DFT results

Crystal & Symmetry & Case & Method & Remark & Result \\
\hline
(110) AlTa surface & No. 123 & 7.9 Å film & GGA-PBEsol & - & mean density of states in a window of roughly ±0.2 eV centred on E_F 0.611 states/eV per atom \\
Sn2Cu5Ag & No. 25 & neutral point defect V_Sn (site 2 of 2), 32-atom cell, from the pure elements & GGA-PBEsol & - & energy of formation 1.81 eV \\
(100) B27 titanium monosilicide surface & - & 16.1 Å film & GGA-PBEsol & - & nearest-neighbor distance averaged over all atoms 2.451 Å; extent of the slab's atomic coordinates along the surface normal 14.53 Å; closest atom–atom distance 2.364 Å \\
Cu5AgI6 & No. 6 & - & WC & doubtful: it includes the strain energy of another functional's geometry & ΔH_f -0.24 eV per atom \\
Sn8Sb4BrCl3 & R-3m & - & SCAN & doubtful: it includes the strain energy of another functional's geometry & ΔH_f -0.28 eV per atom \\
(001) B1 gallium nitride surface & - & 6.3 Å film & GGA-PBE & doubtful: it includes the strain energy of another functional's geometry & surface energy per unit area 0.82 J/m^2 \\
Ti2ZrN3 & No. 164 & neutral point defect Zr_Ti, 24-atom cell & LDA & - & mean density of states in a window of roughly ±0.4 eV centred on E_F 0.376 states/eV per atom \\
AlGa3O6 & Cm & - & GGA-PBE & - & average volume per atom 10.7 Å3/atom \\